Computed values

Formula	Symmetry	Case	Theory	Remark	Result
reaction Si(CH3)(OC(CF3)(CHC(CF3)(O)))* → hfac* + SiCH3* on Ru(0001)	-	hfac: hexafluoroacetylacetonate	harmonic transition-state theory on r2SCAN+rVV10//rev-vdW-DF2	the same calculation in rev-vdW-DF2 missed its lab check on barriers	log10 of the forward rate constant in s⁻¹ at 200 °C 9.1; log10 of the forward rate constant in s⁻¹ at 300 °C 9.8; log10 of the forward rate constant in s⁻¹ at 400 °C 10.2; log10 of the reverse rate constant in s⁻¹ at 300 °C, per site at unit coverages 8.7
A15 SbV3	-	r2SCAN-relaxed structure	r2SCAN+SOC	-	mean Fermi velocity v_F 2.24 ×10⁵ m/s
gas-phase ion-pair formation e⁻ + ZrCpMe3 → ZrMe3⁺ + Cp⁻ + e⁻	-	-	r2SCAN-D4//ωB97X-D3(BJ)	not checked against measurements	E_th (thermochemical, 0 K) 8.79 eV
RhAl	Pm-3m	randomly placed interstitial O atoms, 11.8 per 100 lattice sites, atoms at rest, averaged over directions	r2SCAN + Kubo-Greenwood on PBEsol geometries	not checked against measurements; not fully relaxed	ρ_0 242 μΩ-cm; specific residual resistivity of the defects ρ_0/c 21 μΩ cm per % of sites
ferroelectric LiNbO3	R3c	Si on O's site	DFT-HSE06	a charge may not be stable; a further charge may be stable	lower limit of the stable charge states -2 e
Sc_Ga–O_N pair at the 180° (21-30) domain wall in wurtzite GaN	-	IDB* structure, kink-kink separation 2.5 cells, kink-mediated wall motion using the existing kinks, charge q = +1, defect at (0.333, 0.667, 0) + (-0.333, 0.333, 0) in nonpolar-parent fractional coordinates, areal density 1/(87 Å²) on the wall	r2SCAN+rVV10	not checked against measurements; uncorrected for its images' field, which can attract the wall	overall activation energy for the domain wall to cross the defect, easier direction 1.442 eV; highest overall energy barrier for domain-wall motion past the defect in the harder direction 1.467 eV
lithium strontium germanide (LiSrGe2)	Pnma	at the r2SCAN equilibrium geometry, lattice constants ordered b < a < c	r2SCAN + Boltzmann transport with a constant mean free path	this method missed its lab check; a component's sign depends on the scattering that is assumed; so anisotropic that a polycrystal's value can lie far from the mean	ordinary low-field Hall coefficient R_H for B ∥ a at 295 K (negative for electrons) -5.90 ×10⁻¹⁰ m³/C; ordinary Hall coefficient for B ∥ b and ω_cτ ≪ 1 at 295 K (R_H < 0 for electrons) -7.37 ×10⁻¹⁰ m³/C; low-field ordinary Hall coefficient R_H at 295 K for B ∥ c -0.743 ×10⁻¹⁰ m³/C; direction-averaged ordinary low-field Hall coefficient R_H at 295 K (negative for electrons) -4.67 ×10⁻¹⁰ m³/C
substitutional Si_Zr defect at the (010) 180° domain wall of Pca2_1 ZrO2	-	opposite tetragonal-mode signs in the two domains, no polar-layer offset (locally Pbca), q = 0, defect at nonpolar parent coordinates (0, 0, 0), 54 Å² of DW per defect, DW motion with O crossing the cation plane	r2SCAN+rVV10	not checked against measurements	domain-wall step barrier through the defect, easier direction 0.356 eV; ΔE‡ of the domain-wall step through the defect, harder direction 0.725 eV; overall activation energy for the domain wall to cross the defect, easier direction 1.085 eV; highest overall energy barrier for domain-wall motion past the defect in the harder direction 1.097 eV; domain-wall motion barrier without the defect, for the same wall area 0.656 eV
substrate-free MoS2 monolayer with sulfur vacancies on 1/16 of its top-face S sites and adsorbed SiH2Cl2	-	0.72 intact molecules per nm²	r2SCAN+rVV10	not checked against measurements	binding energy to the surface (negative if bound) -0.37 eV
surface-bound MoO(NH2)Cl4 on (001)-oriented, Mo/N-terminated beta-phase Mo2N	-	-	RPBE//rev-vdW-DF2	the same calculation in rev-vdW-DF2 missed its lab check; some starts fell apart, so it may be short-lived	ΔE_form, energy zero set by solid Mo and HCl, NH3, H2O and H2 gases -3.26 eV
anatase TiO2 co-doped with 1 Gd substituting for Ti and 1 interstitial H per 8 formula units	-	relaxed to zero stress, lowest-energy configuration sampled	r2SCAN+rVV10	this method missed its lab check; these methods wrongly put other TiO2 phases below rutile	energy relative to rutile -6.4 meV per formula unit
ZrO2 (polar orthorhombic, No. 29) doped with Y and W on 12.5% and 6.25% of the cation sites respectively	-	fully relaxed, one Zr26Y4W2O64 special quasirandom structure (SQS), single-domain, x_1 along the long axis and x_3 along P, with P referenced to fluorite	DFT-PBEsol	not checked against measurements	piezoelectric strain constant d33 -3.0 pm/V; piezoelectric strain constant d31 -4.2 pm/V; piezoelectric strain constant d32 -3.0 pm/V; piezoelectric strain constant d15 -4.2 pm/V; piezoelectric strain constant d24 9.6 pm/V; effective piezoelectric coefficient d33,f of a clamped film along c -5.24 pm/V
a-SiO2 slab with 4.1 surface OH per nm²	-	reaction O-H* + RuO4 → O-RuO3(OH)* at a full inhibitor layer of trimethoxy(phenyl)silane (bound by SiPh(OMe)3 + H* → SiC8H11O2* + CH4O; 2.1 per nm²), less one molecule per cell,, 1.45 nm² periodic slab, gas held at 10 Pa	transition-state theory on rev-vdW-DF2//r2SCAN+rVV10	not checked against measurements; a lower path may exist; one patch of a glass that a learned potential made; the reference layer relaxed to a lower form; the slab has a lower form; with estimated vibrations	log10 k_fwd (k_fwd in s⁻¹, adsorbed reactant) at 250 °C -1.2
HfO2/SiO2 on Si0.75Ge0.25(001) strained to Si	-	O atom (bonded to 1 Si at 1.56 Å and 1 Hf at 2.01 Å with an angle of 126°; 0.1 Å into the amorphous HfO2 from the SiO2/HfO2 interface nearest the channel's upper face) in a stack	r2SCAN ΔSCF on HSE06 geometries	atoms' shifts narrowly missed their lab check; one small model of the interface; the alloy is an ordered stand-in; includes this model's interface dipole	ΔBE(O 1s) vs. the interior mean of the a-SiO2 on the channel's top surface -1.61 eV
perovskite SrTiO3 with 7 Sr replaced by Ca in a supercell of 8 formula units	-	one quasi-random cell, stress-free, space group Pm, pseudocubic axes a ≤ b ≤ c, single domain at 0 K and fixed strain	DFT (LDA)	the same calculation in r2SCAN+rVV10 missed its lab check; functionals disagree over twofold along one direction; functionals disagree on how polar it is; the cell is polar, so this may be a frozen ferroelectric's response; omits the quantum motion that keeps real SrTiO3 non-polar	average static dielectric constant 206; static dielectric constant along a 178; static dielectric tensor component ε_bb 257; static dielectric constant along c 183
O vacancy near the amorphous Al2O3/amorphous InGaZnO4 interface	-	z = 2.5 Å into amorphous InGaZnO4, with z = 0 at interface 2	HISS	one site in one model; the glass itself may hold the carrier; a nearby site is lower; a lower state of another sort isn't counted; a lower structure may be missing; the same calculation in HSE06 missed its lab check	trap energy E_T − E_V for the +2/0 transition, with respect to the a-InGaZnO4 valence band 2.80 eV
PF2–NiSi(010) adsorption system (nickel/silicon surface termination, Miller indices in the b < a < c setting)	-	-	optB88-vdW//rev-vdW-DF2	the same calculation in rev-vdW-DF2 missed its lab check	formation energy referenced to gas-phase HF, PH3 and H2 -1.99 eV
gaseous GeCl3	-	-	ωB97M-V//PBE0-D3(BJ)	-	ground-state 2S+1 2
hydroxylated monoclinic HfO2(001), with 7.6 bridging OH per nm², after adsorbing 1.9 HF per nm²	-	1.05 nm² cell	RPBE//r2SCAN+rVV10	-	change in vacuum level on surface modification, aligned to the potential in the slab interior -0.17 eV
the first transition state in the aqueous cleavage of the Si-N bond of Si(NH2)2F-NH2 (a cluster model of silicon nitride) by water (helped by H3PO4)	-	3 further explicit waters, etchant at 1 mol/L, associative path; at this point: Si-O forms	B3LYP-D4/C-PCM	-	d(Si–N) for the bond to the leaving group 1.821 Å; magnitude of the imaginary wavenumber 74 cm-1; internuclear distance of the nascent Si–O bond 2.935 Å; angle between the forming bond and the leaving-group bond 71 °
clean tungsten (110) surface	-	reaction HfCl4 → HfCl3* + Cl* at a full inhibitor layer of diethyl disulfide (bound by Et2S2 → 2 C2H5S*; 2.7 per nm²), less one molecule per cell,, 1.48 nm² surface unit cell	rev-vdW-DF2//r2SCAN+rVV10	not checked against measurements; the inhibitors move aside, over an unknown barrier	reaction energy with the products still adsorbed, referenced to the separated reactants -2.18 eV
low-density amorphous structure of InGaZnO4 at 4.75 grams per cubic centimetre	-	In atom (neighbours O at 2.10, 2.11, 2.15, 2.17 and 2.29 Å; nearest metal Zn at 3.02 Å; 2.97 Å from the defect) at interstitial H (charge +1; as a hydroxyl; nearest metals Ga at 2.5 Å, In at 2.8 Å, In at 2.9 Å, In at 3.0 Å and In at 3.0 Å)	HSE06 on r2SCAN geometries	such values missed their lab check, which had only other elements; a learned potential made the glass; includes a lasting rearrangement of the glass	¹¹⁵In quadrupole coupling C_Q (eQV_zz/h) 303 MHz; η (EFG) 0.38
Se_S in free-standing monolayer 1T-SnS2	-	-	r2SCAN+rVV10+SOC	such values missed their lab check	charge-state transition level (0/2+) referenced to the VBM -0.28 eV; charge-state transition level (0/2+) under the CBM 2.23 eV; (+2/0) transition level referenced to vacuum -7.39 eV
interstitial F in amorphous In-Ga-Zn oxide (In:Ga:Zn = 5:1:3)	-	at a site where it rests at charge -1 as a fluoride ion, with F bonded to In at 2.12 Å, Zn at 2.12 Å, Fermi level at the conduction band minimum, against ½F2	DFT-r2SCAN	a learned potential made the glass; not checked against measurements; one site in one model	formation energy of the defect in the -1 charge state -3.57 eV
aqueous CO3²⁻	-	singlet; ligand, in any protonation state: carbonate	B3LYP-D4/C-PCM with no outer waters	-	harmonic wavenumber of the highest-frequency mode 1358 cm-1
gaseous cyclo[CH2CH2CH2CH2CHCH]	-	-	PBE0-D3(BJ)	-	magnitude of the electric dipole moment, μ 0.37 D; ε_HOMO -6.85 eV; computed H-L gap 6.69 eV; ZPE 384.8 kJ/mol; standard molar entropy at 298 K 309 J/(mol K)
gaseous CoCl2(NMe3)	-	name: dichloro(trimethylamine)cobalt	binary-encounter-Bethe (BEB) theory on Hartree-Fock orbitals with an ωB97M-V threshold	not checked against measurements; Hartree-Fock's electronic state may differ from DFT's	peak total electron-impact ionisation cross-section 18.7 Å²; electron ionization (EI) cross-section peak energy 78 eV
K4Au7Ge2	R-3m	r2SCAN structure	r2SCAN + Boltzmann transport with a constant mean free path	not checked against measurements	transverse orbital magnetoresistance ratio averaged over three axes for field times mean free path of 100 T nm 1.7 %; transverse orbital magnetoresistance ratio averaged over three axes for field times mean free path of 1000 T nm 40 %; orbital LMR at B × MFP = 100 T nm (mean of three axes) 1.1 %; orbital LMR at B × MFP = 1000 T nm (mean of three axes) 32 %
pair of neutral Mg and Y atoms in vacuum	-	energies in the center-of-mass system, classical scattering by the repulsive branch of the lowest state identified	scalar-relativistic MP2	not checked against measurements; less sure, as one determinant describes the pair poorly	diffusion cross-section Q⁽¹⁾ at E = 100 eV 3.79 Å²; diffusion cross-section Q⁽¹⁾ at E = 300 eV 2.04 Å²; diffusion cross-section Q⁽¹⁾ at E = 1000 eV 0.989 Å²; diffusion cross-section Q⁽¹⁾ at E = 3000 eV 0.456 Å²
gas-phase dissociative ionization e⁻ + AuMe2 → AuMe⁺ + CH3 + 2 e⁻	-	-	CCSD(T)//ωB97X-D3(BJ)	not checked against measurements	E_th (thermochemical, 0 K) 10.46 eV
CH3F(ads) on Si-terminated MoSi2(112), tetragonal phase	-	-	r2SCAN+rVV10//rev-vdW-DF2	the same calculation in rev-vdW-DF2 missed its lab check	ΔE_ads (negative for stable adsorption) -0.25 eV; formation energy referenced to gas-phase CH4, HF and H2 0.95 eV
shorted metal-ferroelectric-metal structure of Pca2_1 HfO2(001) with O-terminated IrO2(100) as top and bottom electrodes	-	8 cation planes thick, rutile IrO2 strained to fit the film, abrupt single-domain model, polarization counted from cubic fluorite, at the interface that the polarization points toward	r2SCAN+rVV10	not checked against measurements; the electrode is strained by up to 5.1%; the film became distorted at an interface; the film reconstructed here	interlayer spacing between the last cation layer of the film and the first electrode layer 1.53 Å; first-layer buckling of the electrode 0.55 Å; Bader charge summed over the near half of the electrode, per interface area -2.19 e/nm²; average net charge on the film's outermost oxygen atoms from Bader analysis -1.13 e; greatest out-of-plane protrusion of the film's O atoms past its interfacial cation layer 1.28 Å